Simulation summary

Compound	Space group	Case	Functional	Remark	Result
ReY2C2	Pnma, orthorhombic	relaxed using the r2SCAN functional, b the shortest axis and c the longest	PBEsol + Boltzmann transport with a constant relaxation time	the same calculation in r2SCAN missed its lab check on Hall coefficients for a constant mean free path; the mean Hall coefficient's sign depends on the scattering that is assumed	ordinary R_H (B ∥ a, B → 0, 295 K) -12.0 ×10⁻¹⁰ m³/C; ordinary R_H (B ∥ b, B → 0, 295 K) 12.8 ×10⁻¹⁰ m³/C; R_H (ordinary, B → 0, B ∥ c, T = 295 K, negative if electron-like) -10.4 ×10⁻¹⁰ m³/C; direction-averaged ordinary low-field Hall coefficient R_H at 295 K (negative for electrons) -3.19 ×10⁻¹⁰ m³/C
NiTaAs	Pnma, orthorhombic	relaxed using the r2SCAN functional, b the shortest axis and c the longest	PBEsol + Boltzmann transport with a constant mean free path	the same calculation in r2SCAN missed its lab check; a component's sign depends on the scattering that is assumed	ordinary R_H (B ∥ a, B → 0, 295 K) 18.1 ×10⁻¹⁰ m³/C; ordinary R_H (B ∥ b, B → 0, 295 K) 46.7 ×10⁻¹⁰ m³/C; R_H (ordinary, B → 0, B ∥ c, T = 295 K, negative if electron-like) 0.980 ×10⁻¹⁰ m³/C; direction-averaged ordinary low-field Hall coefficient R_H at 295 K (negative for electrons) 21.9 ×10⁻¹⁰ m³/C
ScNi2	Fd-3m	r2SCAN structure	r²SCAN + Boltzmann transport with a constant mean free path	this method missed its lab check; the bands' parts of the mean Hall coefficient nearly cancel, so unequal scattering could change even its sign	weak-field ordinary Hall coefficient at 295 K 0.517 ×10⁻¹⁰ m³/C
dizirconium silicide	I4/mcm, tetragonal	r2SCAN-relaxed structure	r²SCAN + Boltzmann transport with a constant relaxation time	this method missed its lab check on Hall coefficients for a constant mean free path; a component's sign depends on the scattering that is assumed; so anisotropic that a polycrystal's value can lie far from the mean	ordinary R_H (B ∥ a, B → 0, 295 K) 0.909 ×10⁻¹⁰ m³/C; R_H (ordinary, B → 0, B ∥ c, T = 295 K, negative if electron-like) 16.7 ×10⁻¹⁰ m³/C; direction-averaged ordinary low-field Hall coefficient R_H at 295 K (negative for electrons) 6.17 ×10⁻¹⁰ m³/C
Rh6MgP4	P-6m2, hexagonal	r2SCAN-relaxed structure	r²SCAN+SOC + Boltzmann transport with a constant mean free path	the same calculation in r2SCAN missed its lab check; the mean Hall coefficient's sign depends on the scattering that is assumed	ordinary R_H (B ∥ a, B → 0, 295 K) -3.90 ×10⁻¹⁰ m³/C; R_H (ordinary, B → 0, B ∥ c, T = 295 K, negative if electron-like) 6.79 ×10⁻¹⁰ m³/C; direction-averaged ordinary low-field Hall coefficient R_H at 295 K (negative for electrons) -0.337 ×10⁻¹⁰ m³/C
Pb3Y	Pm-3m, cubic	r2SCAN-relaxed structure	r²SCAN + Boltzmann transport with a constant mean free path	this method missed its lab check	weak-field ordinary Hall coefficient at 295 K 1.77 ×10⁻¹⁰ m³/C
barium metal	Cmcm, orthorhombic	r²SCAN meta-GGA geometry, axes labelled b, c, a from longest to shortest	r²SCAN+SOC + Boltzmann transport with a constant mean free path	the same calculation in r2SCAN missed its lab check; the structure isn't fully relaxed; the lattice has imaginary phonons at 295 K in one or more functionals	ordinary R_H (B ∥ a, B → 0, 295 K) 2.28 ×10⁻¹⁰ m³/C; ordinary R_H (B ∥ b, B → 0, 295 K) 7.77 ×10⁻¹⁰ m³/C; R_H (ordinary, B → 0, B ∥ c, T = 295 K, negative if electron-like) 25.8 ×10⁻¹⁰ m³/C; direction-averaged ordinary low-field Hall coefficient R_H at 295 K (negative for electrons) 11.9 ×10⁻¹⁰ m³/C
PtMgSr	Pnma, orthorhombic	relaxed using the r2SCAN functional, b the shortest axis and c the longest	LAK + Boltzmann transport with a constant relaxation time	the same calculation in r2SCAN missed its lab check on Hall coefficients for a constant mean free path; the mean Hall coefficient's sign depends on the scattering that is assumed	ordinary R_H (B ∥ a, B → 0, 295 K) -0.274 ×10⁻¹⁰ m³/C; ordinary R_H (B ∥ b, B → 0, 295 K) 4.66 ×10⁻¹⁰ m³/C; R_H (ordinary, B → 0, B ∥ c, T = 295 K, negative if electron-like) -0.679 ×10⁻¹⁰ m³/C; direction-averaged ordinary low-field Hall coefficient R_H at 295 K (negative for electrons) 1.24 ×10⁻¹⁰ m³/C
Al2SrH2	P-3m1, trigonal	r2SCAN-relaxed structure	PBEsol + Boltzmann transport with a constant relaxation time	the same calculation in r2SCAN missed its lab check on Hall coefficients for a constant mean free path; the mean Hall coefficient's sign depends on the scattering that is assumed	ordinary R_H (B ∥ a, B → 0, 295 K) -43.2 ×10⁻¹⁰ m³/C; R_H (ordinary, B → 0, B ∥ c, T = 295 K, negative if electron-like) 59.3 ×10⁻¹⁰ m³/C; direction-averaged ordinary low-field Hall coefficient R_H at 295 K (negative for electrons) -8.99 ×10⁻¹⁰ m³/C
rock-salt scandium bismuthide	Fm-3m, cubic	r2SCAN-relaxed structure	LAK + Boltzmann transport with a constant mean free path	the same calculation in r2SCAN missed its lab check; without dispersion, so weakly bound layers or chains may lie too far apart; the mean Hall coefficient's sign depends on the scattering that is assumed	weak-field ordinary Hall coefficient at 295 K -5.81 ×10⁻¹⁰ m³/C
IrMg3	P63/mmc, hexagonal	r2SCAN-relaxed structure	r²SCAN + Boltzmann transport with a constant mean free path	this method missed its lab check	ordinary R_H (B ∥ a, B → 0, 295 K) 1.10 ×10⁻¹⁰ m³/C; R_H (ordinary, B → 0, B ∥ c, T = 295 K, negative if electron-like) 1.14 ×10⁻¹⁰ m³/C; direction-averaged ordinary low-field Hall coefficient R_H at 295 K (negative for electrons) 1.11 ×10⁻¹⁰ m³/C
C40 tantalum disilicide	-	r2SCAN-relaxed structure	HSE06 + Boltzmann transport with a constant relaxation time	the same calculation in r2SCAN missed its lab check on Hall coefficients for a constant mean free path; the mean Hall coefficient's sign depends on the scattering that is assumed	ordinary R_H (B ∥ a, B → 0, 295 K) -1.57 ×10⁻¹⁰ m³/C; R_H (ordinary, B → 0, B ∥ c, T = 295 K, negative if electron-like) 3.25 ×10⁻¹⁰ m³/C; direction-averaged ordinary low-field Hall coefficient R_H at 295 K (negative for electrons) 0.037 ×10⁻¹⁰ m³/C